DFT results

## Mo2CrPdN (space group P4/mmm)
PBEsol results
density of states within about 0.2 eV of the Fermi level: 0.959 states/eV per atom
spin polarisation near the Fermi level: 2.19 %
largest spin moment on one atom: 0.693 μB
magnetocrystalline anisotropy (positive for an easy axis): -0.038 meV/atom
magnetocrystalline anisotropy per volume (positive for an easy axis): -0.481 MJ/m³
orbital moment of the most magnetic element: -0.009 μB

## TaCo (space group P4/nmm)
r2SCAN results
net magnetic moment: 0.63 μB/atom

## MnFe8Co3Pd4 (space group P4mm)
PET-OMat-S (machine-learned potential) results
formation energy: 0.00 eV/atom

## CuGa2PSe2 (space group I-4m2)
r2SCAN results
density: 5.097 g/cm³
mean distance to the nearest neighbour: 2.380 Å
lattice constant a: 3.898 Å
lattice constant c: 16.80 Å
mean distance from the P site to its 4 nearest neighbours: 2.365 Å